aqueous [NbOF3(OH)2]²⁻ (octahedral, singlet) was studied in B3LYP-D4/C-PCM with no outer waters, where its highest harmonic wavenumber equals 3802 cm-1.

Within B3LYP-D4/C-PCM with no outer waters, aqueous [In(C7H5O2)(H2O)5]²⁺ (octahedral, singlet, ligand bound by 1 carboxyl O; ligand, in any protonation state: benzoate) is found to have a highest harmonic wavenumber of 3795 cm-1.

the aqueous [MoO2(C2H3O2)(OH)(H2O)2] complex (distorted octahedral, singlet, ligand bound by 1 carboxyl O; ligand, in any protonation state: acetate) was studied in B3LYP-D4/C-PCM with no outer waters, where its highest harmonic wavenumber equals 3823 cm-1.

aqueous [Sb(C6H6O7)(OH)] (distorted seesaw, singlet, ligand bound by 1 alcohol O and 2 carboxyl O, protonated at carboxyl O ×2; ligand, in any protonation state: citrate) was studied in B3LYP-D4/C-PCM with no outer waters, where its highest harmonic wavenumber equals 3691 cm-1.

the aqueous [Ce(C2O4)(OH)(H2O)4] complex (distorted capped trigonal prismatic, doublet, ligand bound by 2 carboxyl O; ligand, in any protonation state: oxalate) was studied in B3LYP-D4/C-PCM with no outer waters (remark: a structure keeps a stray imaginary mode), where its highest harmonic wavenumber equals 3842 cm-1.

the aqueous species Cu(C4H5NO4)(H2O)⁻ (distorted T-shaped, singlet, ligand bound by 1 amine N and 1 carboxyl O; ligand, in any protonation state: iminodiacetate) was studied in B3LYP-D4/C-PCM with no outer waters, where its highest harmonic wavenumber equals 3794 cm-1.

[In(C4H5O6)(H2O)5]²⁺ in aqueous solution (octahedral, singlet, ligand bound by 1 carboxyl O, protonated at alcohol O ×2 and carboxyl O; ligand, in any protonation state: L-tartrate) was studied in B3LYP-D4/C-PCM with no outer waters, where its highest harmonic wavenumber equals 3791 cm-1.

the aqueous [WO2(C2H3O2)(OH)3]²⁻ ion (distorted octahedral, singlet, ligand bound by 1 carboxyl O; ligand, in any protonation state: acetate) was studied in B3LYP-D4/C-PCM with no outer waters, where its highest harmonic wavenumber equals 3822 cm-1.